A (111) slab of NbZn<sub>2</sub>Al [P4/mmm] was studied in RPBE, where its adsorption energy of OH by RPBE equals -0.91 eV.

Ga4Sb2O9 [Pbam] was studied in HSE, where its net moment equals 0.00 μB/atom.

Within r²SCAN, Ta2Co2GeSi [P-4m2] is found to have an energy of formation of -0.54 eV/atom.

Pt<sub>12</sub>CuAu<sub>5</sub> [P31m] was studied in r²SCAN, where its shear modulus equals 51 GPa and its Young's modulus equals 142 GPa.